β-silicon nitride, Ge(Si)–Hf(Si) pair, charge -2, atom: Ge with 3 N at 1.93 to 2.06 Å, part of the defect by PBEsol ΔSCF on r²SCAN geometries (remark: such values missed their lab check) => Ge 2p core-level shift with respect to Ge_Si in the 0 charge state -2.37 eV
GeO2-covered Ge(001), Ge atom (bonded to 1 O at 1.76 Å and 3 Ge at 2.52 to 2.67 Å; 1.4 Å from the defect's centre; 1.4 Å into the Ge from the interface) at an O vacancy (charge 0; 0.9 Å into the Ge from the interface) in a stack by r²SCAN ΔSCF on HSE06 geometries (remark: atoms' shifts narrowly missed their lab check; one small model of the interface) => BE(Ge 2p) − mean BE(Ge 2p inside defect-free Ge) 0.49 eV
C (carbon) (Fd-3m), Ge(C)–Mg(C) pair, charge 0, atom: Ge with 6 C at 1.86 to 2.33 Å and 1 Mg at 2.22 Å, part of the defect by HSE06 ΔSCF on r²SCAN geometries (remark: such values missed their lab check; one k-point can split like atoms by about 0.3 eV) => Ge 2p core-level shift with respect to Ge_C in the 0 charge state 0.00 eV
SiO2/relaxed Si0.75Ge0.25(001), Ge atom (bonded to 2 Si at 2.40 to 2.45 Å and 1 Ge at 2.48 Å; 0.0 Å from the defect's centre; 1.0 Å into the Si0.75Ge0.25 from the interface) at a Ge dangling bond (backed by two Si and one Ge) (charge -1; 1.0 Å into the Si0.75Ge0.25 from the interface) in a stack by HSE06 ΔSCF (remark: atoms' shifts narrowly missed their lab check; one small model of the interface; the alloy is an ordered stand-in) => ΔBE (Ge 2p, same atom, with defect minus without) -1.34 eV
HfO2 on Ge(001), Ge atom (bonded to 1 O at 1.86 Å, 1 Cl at 2.11 Å and 2 Ge at 2.45 to 2.49 Å; bonded to the added Cl; 0.8 Å into the Ge from the interface) at a Ge dangling bond (backed by two Ge and one O) with added Cl (charge 0; 0.1 Å into the amorphous HfO2 from the interface) in a stack by HSE06 ΔSCF (remark: atoms' shifts narrowly missed their lab check; one small model of the interface) => BE(Ge 2p) − mean BE(Ge 2p inside defect-free Ge) 1.13 eV
HfO2/SiO2 on Si0.75Ge0.25(001) pseudomorphically strained to Si, Ge atom (bonded to 2 Si at 2.33 to 2.38 Å, 1 Al at 2.38 Å and 1 Ge at 2.42 Å; bonded to the added Al; 1.8 Å into the Si0.75Ge0.25 from the Si0.75Ge0.25/SiO2 interface at the channel's lower face) at a Si dangling bond (backed by two Ge and one O) with Al in place of the Si (charge 0; 0.7 Å into the Si0.75Ge0.25 from the Si0.75Ge0.25/SiO2 interface at the channel's lower face) in a stack by HSE06 ΔSCF (remark: atoms' shifts narrowly missed their lab check; one small model of the interface; the alloy is an ordered stand-in) => Ge 2p core-level shift relative to the mean binding energy inside defect-free Si0.75Ge0.25 -0.27 eV
wurtzite AlN (P63mc), Ge on Al's site next to Mg on Al's site, charge 0, atom: Ge with 4 N at 1.83 to 1.89 Å, part of the defect by HSE06 ΔSCF on r²SCAN geometries (remark: such values missed their lab check) => Ge 2p core-level shift with respect to Ge_Al in the +1 charge state -0.60 eV
alpha-quartz germania, F(O)–V(O) pair, charge -1, atom: Ge with 3 O at 1.78 to 1.79 Å and 1 Ge at 2.48 Å, 1.5 Å from the defect by PBEsol ΔSCF on r²SCAN geometries (remark: such values missed their lab check) => ΔEB(Ge 2p) relative to the perfect crystal -1.12 eV
alpha-germanium, Bi(Ge)–In(Ge) pair, at the measured lattice, charge 0, atom: Ge with 3 Ge at 2.42 to 2.43 Å and 1 In at 2.53 Å, 2.5 Å from the defect by r²SCAN ΔSCF (remark: such values missed their lab check; one k-point can split like atoms by about 0.3 eV) => ΔEB(Ge 2p) relative to the perfect crystal -0.37 eV, Ge 2p initial-state CLS vs. defect-free bulk -0.33 eV, ΔEB(Ge 2p) due to final-state effects (vs. the pristine host) -0.04 eV
monoclinic zirconium dioxide (P2_1/c), Al(Zr)–Ge(Zr) pair, charge -1, atom: Ge with 5 O at 1.83 to 1.95 Å, part of the defect by HSE06 ΔSCF on r²SCAN geometries (remark: such values missed their lab check) => Ge 2p core-level shift with respect to Ge_Zr in the 0 charge state -0.10 eV
pseudomorphic Si0.5Ge0.5/Si(001), Ge atom (bonded to 3 Si at 2.39 to 2.59 Å and 1 Ge at 2.51 Å; 2.1 Å from the defect's centre; 2.1 Å into the Si0.5Ge0.5 from the interface) at a Ge vacancy (charge -2; 0.7 Å into the Si0.5Ge0.5 from the interface) in a stack by HSE06 ΔSCF (remark: atoms' shifts narrowly missed their lab check; one small model of the interface) => ΔBE (Ge 2p, same atom, with defect minus without) -0.79 eV
cubic Y2O3 (Ia-3), F on O's site next to Ge on Y's site, charge +2, on the Y site with 6 O at 2.25 to 2.33 Å, atom: Ge with 4 O at 1.80 to 1.83 Å, part of the defect by PBEsol ΔSCF on r²SCAN geometries (remark: such values missed their lab check) => Ge 2p core-level shift with respect to Ge_Y in the +1 charge state 0.26 eV